Simulation summary

1. bare TiN(100) versus amorphous SiO2 with 4.1 OH per nm², initial uptake of (2,4-dimethylpentadienyl)(ethylcyclopentadienyl)ruthenium after the inhibitor acetylacetone (enol) (100 Pa; a layer with a one-molecule gap in each cell wherever it stays), precursor at 10 Pa: transition-state theory on rev-vdW-DF2//r²SCAN+rVV10 (no better than guessing on published processes) (remark: this method missed its lab check on sticking probabilities; first steps on ideal surfaces, not a film's selectivity; one patch of a glass that a learned potential made; the slab has a lower form; this approach missed its lab check on selectivity; uptake on SiO2 is rough; uptake on TiN(100) may be too low) lg of the uptake rate on TiN(100) relative to that on SiO2, at 250 °C -44.9, lg of the uptake rate on TiN(100) relative to that on SiO2, at 350 °C -38.7